Calculated properties

Q: What does DFT-LDA give for Nb3TaCN2 in I4mm (at 6 GPa)?
A: The theoretical band-gap energy is 0.00 eV.

Q: What does r2SCAN meta-GGA give for brannerite-type ThTi2O6 (+3% [001] uniaxial strain, lateral dimensions fixed)?
A: The theoretical band-gap energy is 3.41 eV.